| crystal | space group | system | functional | remark | formation energy [eV per atom] |
|---|---|---|---|---|---|
| Br3 Cl3 Ge1 Li1 Na1 Pb1 | R3 | superlattice with a 2 + 2 repeat | PET-OMat-S (machine-learned potential) | - | -1.33 |
| Ba1 O1 Sn1 Sr2 | P4/mmm | - | PBEsol | - | -1.54 |
| Ag1 Cu1 Sc2 | Cmcm | - | LDA | doubtful: it includes the strain energy of another functional's geometry | -0.24 |
| ordered Al₀.₅In₀.₅Se | Pmmm | superlattice with a 3 + 3 repeat | MS-B86bl | - | -0.44 |
| Ba1 Co1 Fe1 P2 | I4̄m2 | - | MACE-MPA-0 (machine-learned potential) | - | -0.83 |
| C4 Fe2 La1 Y1 | P1 | superlattice with a 2 + 2 repeat | HSE06 | doubtful: it includes the strain energy of another functional's geometry | -0.09 |
| Mg2 Ti1 Zn1 | P4/mmm | - | SevenNet-0 (machine-learned potential) | - | 0.04 |
| Cd3 Hg3 S4 Se2 | P1 | superlattice with a 1 + 1 repeat | LDA | doubtful: it includes the strain energy of another functional's geometry | -0.46 |